DFT results

BEEF-vdW predicts that a (10-10)-cut slab of Fe3 Ga1 (~13 Å thick, outermost Fe replaced by Ni) has a D(E) averaged from about 0.2 eV below to about 0.2 eV above EF of 0.751 states/eV per atom, a spin polarization near EF of -44.71 % and a highest spin moment of any atom of 2.384 Bohr magnetons.
r²SCAN predicts that the Nb2 W5(0001) surface in No. 166 (slab thickness = 19.3 Å) has a D(E) averaged from about 0.2 eV below to about 0.2 eV above EF of 0.616 states/eV per atom.
SG4 gives the (10-10) surface of Mo2CoNi2Si4 in P-3m1 (13.0 Å film) a D(E) averaged from about 0.2 eV below to about 0.2 eV above EF of 0.767 states/eV per atom.
HSE06 gives the Nb1 Ta1 W2(110) surface in No. 123 (slab thickness = 6.8 Å) a D(E) averaged from about 0.2 eV below to about 0.2 eV above EF of 0.773 states/eV per atom.
r²SCAN predicts that the (001) surface of Al5S8 in F-43m (4.9 Å film) has a D(E) averaged from about 0.2 eV below to about 0.2 eV above EF of 0.403 states/eV per atom.
HSE06 predicts that the beta-TiCu3(100) surface (slab thickness = 8.5 Å) has a D(E) averaged from about 0.2 eV below to about 0.2 eV above EF of 0.528 states/eV per atom.
r2SCAN+SOC predicts that Pd1 Si1 Zr1 in No. 189 has a D(E) averaged from about 0.2 eV below to about 0.2 eV above EF of 0.402 states/eV per atom.
PBEsol predicts that a (10-11)-cut slab of O2 Zr3 (slab thickness of about 12 Å) has a D(E) averaged from about 0.2 eV below to about 0.2 eV above EF of 0.543 states/eV per atom.
PBEsol predicts that the B1 Co1 La1 N1(100) surface in No. 129 (slab thickness = 12.9 Å) has a D(E) averaged from about 0.2 eV below to about 0.2 eV above EF of 0.300 states/eV per atom.
HSE06 predicts that Al5 Cu2 Ni2 Ru1 in No. 123 has a D(E) averaged from about 0.2 eV below to about 0.2 eV above EF of 0.228 states/eV per atom.
HISS gives the Ba1 Bi2 In3(110) surface in No. 12 (slab thickness = 15.9 Å) a D(E) averaged from about 0.2 eV below to about 0.2 eV above EF of 0.273 states/eV per atom.
r²SCAN gives the Co4 Ge4 Sc1 Sn2(001) surface in No. 121 (slab thickness = 12.4 Å) a D(E) averaged from about 0.2 eV below to about 0.2 eV above EF of 0.553 states/eV per atom.